DFT results

According to PBE, the Mg_Ag defect in tetragonal NaAgSc₂Te₂Se₂ [P4/mmm] (1 in every 4 substituted) has an energy of substitution of -1.7 eV.

At the PET-OMAD-S+D3(BJ) (machine-learned potential) level, the Se_Te defect (next to 1 Cd and 3 Mg) in hexagonal MgCdZnTe₃ [P6₃mc] (1 in every 18 substituted) shows an energy of substitution of -0.7 eV.

At the PET-OMAD-S (machine-learned potential) level, the Zn_Ga defect in rhombohedral GaAlAsBi [R3m] (1 in every 7 substituted) shows an energy of substitution of 0.2 eV.

According to PET-MAD-S 1.6 (machine-learned potential), the P_C defect in tetragonal V₂CN [P4/mmm] (1 in every 8 substituted) has an energy of substitution of 1.4 eV.

At the TPSS level, the Hf_Ta defect in hexagonal TaP [P6̄m2] (doped at 1 in 18, biaxially strained by -1.2% in the (0001) plane) (remark: doubtful: it includes the strain energy of another functional's geometry) shows an energy of substitution of -0.2 eV.

According to PBE, the C_N defect in rhombohedral La₂NP [R3̄m] (+1% (0001) biaxial strain ({111} of the parent cubic lattice), 1 out of 7 replaced) has an energy of substitution of 3.1 eV.

According to PBEsol, the Al_Si defect (8-fold site) in monoclinic Pt₃PdGe₂Si₂ [Pm] (1 in every 8 substituted) has an energy of substitution of -0.7 eV.

At the r2SCAN level, the Zn_Al defect (site 1 of 2) in trigonal InAl₂P₃ [P3m1] (1 in every 8 substituted) shows an energy of substitution of 1.5 eV.

According to PBE, In substituting for Bi in Au4PbBi [I-4m2] (under -0.8% of biaxial strain in the (001) plane, 1 in 4) has an energy of substitution of 0.0 eV.

At the PBEsol level, the Al_Si defect (next to 3 Ge, 5 Mo and 2 Si) in orthorhombic Mo₃GeSi₅ [Fmm2] (1 in every 15 substituted) shows an energy of substitution of 0.3 eV.

At the LDA level, the Pb_La defect in tetragonal LaCuOSe [P4/nmm] (1 in every 8 substituted) (remark: doubtful: it includes the strain energy of another functional's geometry) shows an energy of substitution of 5.8 eV.

According to SevenNet-l3i5 (machine-learned potential), the C_P defect (next to 1 B) in rhombohedral Al₃B₂P₂As₃ [R3m] (1 in every 6 substituted) has an energy of substitution of 1.0 eV.